DFT results

| Compound | Symmetry | Case | Functional | Result |
|---|---|---|---|---|
| AlN | P6_3mc | ordered alloy with B substituting for 1 of 6 Al atoms, B4 parent lattice, cell formula Al5BN6, cell symmetry P31m, total charge 0, shear plane (10-10), shear direction [-12-10], all other stresses zero | r2SCAN meta-GGA | volume change (at 19.2% shear strain) -0.9 %; volume change (at 20.1% shear strain) -0.9 % |
| Si | Fd-3m | in biaxial tension in (111), equal strains in the plane, free along its normal | r2SCAN meta-GGA | volume change (at 12% biaxial strain) 21.1 %; volume change (at 14% biaxial strain) 24.8 %; volume change (at 16% biaxial strain) 28.6 %; volume change (at 18% biaxial strain) 32.5 %; volume change (at 20% biaxial strain) 36.5 %; volume change (at 22% biaxial strain) 40.4 % |